First-principles data

With r2SCAN+SOC, we obtain for Sn2SiS4 in Cm, #8 a valence-band spin splitting of 0.00 meV, a spin-splitting coefficient α_VB of 0.06 eV Å and an energy separation of the spin-split conduction bands of 3 meV.